First-principles data

Within HSE03, the (11-20) surface plane of AgAuPdSn (P3m1) (7.7 Å thick layer) is found to have an electronic density of states near the Fermi level (within about 0.2 eV) of 0.316 states/eV per atom.

Within BEEF-vdW, the (001) surface plane of In9Rh2 (P2_1/c) (14.5 Å thick layer) is found to have an electronic density of states near the Fermi level (within about 0.2 eV) of 0.379 states/eV per atom.

Within DFT-HSE06, GeN2Sr6 (C2/m) is found to have an electronic density of states near the Fermi level (within about 0.2 eV) of 0.420 states/eV per atom.

Within r2SCAN+rVV10, the (100) surface plane of Pd3Zr (I4/mmm) (7.9 Å thick layer) is found to have an electronic density of states near the Fermi level (within about 0.2 eV) of 0.431 states/eV per atom.